DFT results

Formula & Symmetry & Theory & Remark & Formation energy per atom [eV per atom] \\
\hline
tetragonal CsLiZnO$_2$ & No. 119 & PBEsol & - & -1.57 \\
tetragonal Ga$_2$GeSe & No. 122 & r2SCAN & - & -0.35 \\
monoclinic SrCu$_2$In$_5$ & No. 12 & HSE06 & - & -0.24 \\
tetragonal LaNiGe & No. 109 & r2SCAN+rVV10 & - & -0.77 \\
cubic CdPtSn & No. 216 & LDA & - & -0.42 \\
trigonal Bi2CeAg3 & P-3m1 & r2SCAN & - & -0.31 \\
trigonal Y$_3$PTe$_2$ & No. 164 & HSE06 & doubtful: it includes the strain energy of another functional's geometry & -1.70 \\
La4Pd3PtBi4 & P-43m & PET-OMat-S (machine-learned potential) & - & -0.98 \\
monoclinic Hf$_2$PtS$_4$Se$_2$ & No. 12 & HSE06+D3(BJ) & - & -1.32 \\
monoclinic Ag$_2$ZnSiSe$_2$S$_2$ & No. 7 & r2SCAN & - & -0.54 \\
hexagonal Zr$_3$Ti$_3$Ge$_2$Si & No. 189 & OFR2 & - & -0.82 \\
rhombohedral ZnSnAsSb & No. 160 & SevenNet-l3i5 (machine-learned potential) & - & -0.11 \\